Q: What does r2SCAN+rVV10 give for an O dangling bond (backed by one Si) with added H near the interface of amorphous SiO2 on monolayer MoS2 (z = 0.5 Å into amorphous SiO₂, with z = 0 at interface 1) (remark: one site in one model; shallow levels aren't counted; a lower structure may be missing)?
A: The thermodynamically stable charge state over the entire 1L-MoS₂ band gap is 0.00 e.

Task: estimate the HISS result for an O dangling bond (backed by two Hf) with F in place of the O near the interface of amorphous HfO2 on monolayer MoS2 (z = 1.4 Å into amorphous HfO₂, with z = 0 at interface 2) (remark: one site in one model; shallow levels aren't counted).
Answer: thermodynamically stable charge state over the entire 1L-MoS₂ band gap 0.00 e